We ran LDA on the (11-20) facet of Li2Si (space group R-3m, rhombohedral) (slab thickness = 6.5 Å) and found that its density of states N(E) averaged over approximately EF ± 0.2 eV is 0.249 states/eV per atom.
When the (100) surface of GeSi5 (space group Imm2) (7.8 Å film, hydrogen-capped) is calculated with PBEsol, the ionisation energy is 4.60 eV.
When a 2D slab of ordered Sb2Se2.5S0.5 is calculated with PBE0@PBE, the CBM depth below vacuum is 4.50 eV.
When cadmium dolomite (Mg0.5Cd0.5CO3) is calculated with r2SCAN, the calculated largest spacing between adjacent energy levels near the Fermi level is 4.363 eV and the calculated highest occupied to lowest unoccupied eigenvalue gap is 4.363 eV.